* dissociation of adsorbed PF into adsorbed F and P on Si-terminated CoSi2(111): rev-vdW-DF2 (remark: not checked against measurements) reaction energy (each species adsorbed separately) -0.67 eV
* alpha-aluminum oxide (R-3c), Ir interstitial, net spin 0 μB at charge +1 and 1 μB at charge 0: DD-r2SCAN (remark: one charge is never the lowest (negative U); such values missed their lab check) emission width at 0 K (electron capture at charge +1) 0.69 eV, emission width at 0 K (hole capture at charge 0) 0.67 eV
* perovskite LaScO3, stress-free, space group Pnma, pseudocubic axes a ≤ b ≤ c, single domain at 0 K and fixed strain: DFT (PBEsol) static permittivity along a 32.5, static permittivity along b 31.0, static permittivity along c 31.0
* amorphous In2O3, O atom (neighbours In at 2.10 Å (which has 6 O), In at 2.19 Å (6 O), In at 2.19 Å (6 O)), defect-free, quenched sample 4, 1 eV broadening, energy scale calibrated to ZnO's measured peak: r2SCAN with a full core hole (remark: such values missed their lab check; a learned potential made the glass) peak energy of the O K-edge absorption (5th of 5 peaks) 547.0 eV
* Pbcn ZrO2 (001) slab in vacuum (6 cation layers), indexed on a 5.0 × 5.6 × 5.2 Å cell, with 2 H2O taken up on each face per 28 Å² cell: r2SCAN+rVV10 (remark: not checked against measurements; the Pbcn crystal isn't quite a minimum; it may have no barrier to the lower form; sensitive to the arrangement of H; only metastable; the k-mesh can miss a band edge) ionisation energy (mean of both faces) 6.86 eV, electron affinity (mean of both faces) 1.95 eV, calculated band gap (counting any surface states) 4.90 eV
* dissociative electron attachment to gas-phase P(OH) giving P⁻ + OH: ωB97M-V//ωB97X-D3(BJ) (remark: not checked against measurements) thermochemical threshold energy at 0 K 3.04 eV
* atomic N adlayer on the Mo/Si-terminated (110) surface of tetragonal MoSi2, 1.25 nm² cell: harmonic free energies on RPBE//rev-vdW-DF2 (remark: not checked against measurements; rough, and ignores reactions; a lower bound, as no denser layer was counted) equilibrium coverage (200 °C, under 10 Pa of N2) 2.4 per nm²
* wurtzite AlN co-doped with Zn (4.17% of cation sites) and Si (4.17% of cation sites), stress-free, one quasi-random Al44Zn2Si2N48 cell, single domain: r2SCAN+rVV10 clamped-ion piezoelectric constant e33 -0.46 C/m², internal-strain part of the piezoelectric constant e33 1.91 C/m², clamped-ion elastic constant C33 479 GPa
* low-density a-InGaZnO4 (5.53 g/cm³) with interstitial H, mean over sites: DD-PBE0 (remark: a learned potential made the glass; leaves out levels buried in the valence band, so may be too shallow) filled Kohn-Sham level of H relative to the conduction band minimum (charge -1) -3.13 eV
* pristine Mo(110), reaction MoCl5 → MoCl4* + Cl* at a full inhibitor layer of benzotriazole (bound by benzotriazole → C6H5N3*; 2.0 per nm²), less one molecule per cell,, 1.54 nm² cell: rev-vdW-DF2//r2SCAN+rVV10 (remark: not checked against measurements; other bonds change too) reaction energy (from the separated reactants to the adsorbed products) -6.74 eV
* gaseous NiCl2(C2H4): PBE0-D3(BJ) dipole moment 3.80 D, HOMO energy -8.07 eV, calculated HOMO-LUMO gap 4.28 eV, zero-point energy 146.5 kJ/mol, standard entropy at 298 K 379 J/(mol K), harmonic wavenumber of the strongest infrared band 472 cm-1
* W(CO)6 adsorbed on bare α-quartz SiO2(0001), closed by siloxane bridges, coverage 0.70 per nm², intact: rev-vdW-DF2//r2SCAN+rVV10 (remark: not checked against measurements) adsorption energy (negative if bound) -0.30 eV
* regular Zn-O bond near the a-Al2O3/a-InGa3Zn2O8 interface, 0.5 Å into the amorphous InGa3Zn2O8 from interface 2, total charge 0, reaction: among the atoms of Zn-O + H2O, a step that breaks O-Al, Al-O and O-H and forms In-O, O-Al and O-H: RPBE (remark: one path at one site in one model; not checked against measurements) reaction energy (final less initial state) 0.18 eV
* step from cyclo[C(CHCH)CCCHCH]* and O* (initial state) to cyclo[C(CHC)CCCHCH]* and OH* (final state) on the Ru(10-15) facet: r2SCAN+rVV10//rev-vdW-DF2 (remark: not checked against measurements) reaction energy (each species adsorbed separately) 0.23 eV
* amorphous indium zinc oxide (In:Zn = 1:5 in atomic ratio) with interstitial hydrogen, 150-atom sample no. 6: r2SCAN meta-GGA (remark: a learned potential made the glass; not checked against measurements) mean energy over all O sites, relative to the most stable form found (charge +1) 0.62 eV, standard deviation of the energy over all O sites (charge +1) 0.31 eV
* bare Si(100), with buckled dimers (p(2×2)), B atom (in B2H6; bonded to 4 H) of reacted B2H6 (rearranged), coverage 0.85 per nm²: r2SCAN ΔSCF on r2SCAN+rVV10 geometries (remark: not checked against measurements; other products may be lower) core-level B 1s binding-energy shift (relative to B bonded to 4 H and B in gaseous B2H6) -2.57 eV, initial-state part of the B 1s shift (relative to B bonded to 4 H and B in gaseous B2H6) 0.22 eV, final-state (screening) part of the B 1s shift (relative to B bonded to 4 H and B in gaseous B2H6) -2.79 eV
* the third transition state in the aqueous cleavage of the B-O bond of B(OH)2-OB(OH)2 (a cluster model of B2O3) by HF with H3O⁺, 3 further explicit waters, etchant at 1 mol/L, its parts already together, associative path; at this point: B-O breaks: B3LYP-D4/C-PCM B-O distance (bond to the leaving group) 1.996 Å, magnitude of the imaginary frequency 208 cm-1
* SiH3SiH2SiH2(ads) → SiH2SiH2(ads) + SiH3(ads) on NbSi2(10-12) with Si termination: optB88-vdW//rev-vdW-DF2 (remark: the same calculation in rev-vdW-DF2 missed its lab check) activation barrier from the adsorbed reactant 0.40 eV
* reaction C6H6* → cyclo[CCHCHCHCHCH]* + H* on Si-terminated TiSi(210) (axes b < c < a): harmonic transition-state theory on RPBE//rev-vdW-DF2 (remark: the reactant is unbound in this method, so this means little) log10 of the forward rate constant in s⁻¹ (200 °C) 2.6, log10 of the forward rate constant in s⁻¹ (300 °C) 4.4, log10 of the forward rate constant in s⁻¹ (400 °C) 5.7
* an N vacancy near the interface of Si3N4 on the polar faces of Al0.25Ga0.75N, 5.3 Å into the amorphous Si3N4 from interface 2, the N face, (000-1), of Al0.25Ga0.75N against Si3N4, at a site bonded to 3 Si: HSE06 hybrid DFT (remark: one site in one model; a metastable level; a lower state of another sort isn't counted; this method missed its lab check) vertical level above valence band of Al0.25Ga0.75N (charge 0 to -1) 3.80 eV, relaxation energy after the vertical transition (charge 0 to -1) 0.92 eV, vertical level above valence band of Al0.25Ga0.75N (charge -1 to 0) 2.07 eV, relaxation energy after the vertical transition (charge -1 to 0) 0.81 eV, mass-weighted displacement ΔQ between the charge states (0/-1) 1.8 amu^½ Å
* fluorinated (-111)-oriented slab of monoclinic HfO2 with 18.3 × 10¹⁴ fluorine atoms per cm², reaction Hf* + 4 F* + CH3OH(g) → Hf vacancy + HfF3(OCH3)(g) + HF(g) at a top Hf atom (originally bonded to already come out onto the surface, 6.3 Å from its site, and has 6 F), in a rebuilt form of the surface, 1.31 nm² cell: HSE06-D3(BJ)//r2SCAN+rVV10 (remark: r2SCAN+rVV10 missed its lab check on which materials etch; the surface has many rebuilt forms, and lower ones may exist; the surface is metastable, as it has a lower form) overall reaction energy per atom removed 2.96 eV
* short-circuited Ag(111)/wurtzite AlN(0001)/Ag(111) capacitor, 8 cation planes thick, fcc Ag strained to fit the film, abrupt single-domain model: PBEsol on r2SCAN+rVV10 geometries (remark: the same calculation in HSE06 missed its lab check; the electrode is strained by up to 5.3%; an electrode reconstructed) electron barrier (interface that the polarization points away from) 3.28 eV, electron barrier (interface that the polarization points toward) 2.11 eV, hole barrier (interface that the polarization points away from) 0.91 eV, hole barrier (interface that the polarization points toward) 2.08 eV
* iridium oxide (P4_2/mnm), solute Al atoms, rich limits set by the pure elements or spontaneous vacancies, ignoring other compounds: RPBE on r2SCAN geometries (remark: not checked against measurements) equilibrium activation energy of diffusion as an interstitial, from its most stable site (Ir-rich) 5.01 eV, equilibrium activation energy of diffusion as an interstitial, from its most stable site (O-rich) 6.84 eV
* the gas-phase dissociative ionization e⁻ + CrO2Me2 → CrO2Me⁺ (rearranged) + CH3 + 2 e⁻: B2GP-PLYP-D3(BJ)//ωB97X-D3(BJ) (remark: not checked against measurements; the double hybrid and the other functionals disagree; spin-contaminated) thermochemical threshold energy at 0 K 11.63 eV
* Y-substituted wurtzite GaN (33.3% cation-site substitution), (0001) film at 0% biaxial strain, one quasi-random Ga32Y16N48 cell, lowest unconstrained path found for polarization reversal in 48 formula units: DFT-LDA (remark: not checked against measurements) switching barrier 52.2 meV per formula unit
* Br substituting for one Co atom at a depth of 2.1 Å in Al/Co-terminated CoAl(110), Br relaxes off the site: rev-vdW-DF2 (remark: metastable, as a structure with a displaced host atom lies over 1 eV lower) height of Br above the clean surface's top atoms -1.35 Å, displacement of Br from the lattice site 0.89 Å, distance from Br to the nearest Co 2.36 Å, distance from Br to the nearest Al 2.55 Å, Bader charge of Br -0.92 e, largest displacement of a host atom 0.92 Å
* (0001) surface of β-Si3N4 covered with NH2 (6.0 nm⁻²) and NH (6.0 nm⁻²), reaction N-H* + SiH3(NMe2) → N-SiH3* + HNMe2 (first ligand exchange), 1.50 nm² cell: HSE06-D3(BJ)//r2SCAN+rVV10 with a ωB97M-V cluster correction (remark: r2SCAN+rVV10 missed its lab check on barriers) activation barrier (from the adsorbed state) 1.25 eV, transition-state energy (relative to the separated reactants) 0.83 eV, reverse barrier (from the adsorbed products) 1.52 eV, overall barrier (largest rise from any state to a later one, desorption included) 1.25 eV
* gas-phase reaction GaF2(OH) → GaF(OH) + F: PBE0-D3(BJ) Ga-F distance to the leaving ligand in the reactant 1.730 Å, total Wiberg-Mayer bond order to the leaving ligand 0.70, relaxed force constant of the bond that breaks 438 N/m, Bader charge on the leaving ligand in the reactant -0.71 e, electronic dissociation energy to unrelaxed fragments 503 kJ/mol
* cupric oxide (P4_2/mmc): rev-vdW-DF2 (remark: open d shells are described poorly without a U) highest phonon frequency, without LO-TO splitting 596 cm-1, zero-point energy 0.055 eV/atom, vibrational entropy at 298 K per mole of formula units 46.0 J/(mol K)
* the gas-phase dissociative electron attachment e⁻ + AsH(SiH3) → AsH⁻ + SiH3: ωB97M-V//ωB97X-D3(BJ) (remark: not checked against measurements) thermochemical threshold energy at 0 K 1.57 eV
* cleavage of fluorine from surface-bound SiH2F2, with SiH2F and F both staying adsorbed, on TaSi2(10-12) terminated by silicon: r2SCAN+rVV10//rev-vdW-DF2 (remark: not checked against measurements) reaction energy (each species adsorbed separately) 0.18 eV
* polar orthorhombic (Pca21) Hf0.5Zr0.5O2 with Sc on 6.25% of the cation sites and F on 3.12% of the anion sites, stress-free, one quasi-random Hf15Zr15Sc2O62F2 cell, uniform polarization reversal through the tetragonal structure: r2SCAN meta-GGA (remark: the same calculation in r2SCAN+rVV10 missed its lab check; real films switch at far lower fields) intrinsic coercive field from the path's steepest slope (forward) 16.2 MV/cm, intrinsic coercive field from the path's steepest slope (backward) 15.9 MV/cm